First-principles data

With HSE06 on r²SCAN geometries, we obtain for an H atom (neighbours Ga at 1.70 Å (which has 4 O), In at 1.98 Å (5 O); nearest O at 2.39 and 2.56 Å) at an O vacancy holding two H (charge 0; as two H on metals; the missing O was bonded to 2 In and 2 Ga; nearest metals Ga at 1.8 Å, In at 2.1 Å, Ga at 2.4 Å, In at 2.5 Å and In at 3.6 Å) in amorphous InGaZnO₄ quenched at 270 K/ps (remark: such values missed their lab check, which had only other elements; a learned potential made the glass) a ²H C_Q of 0.074 MHz and an EFG asymmetry parameter η of 0.06.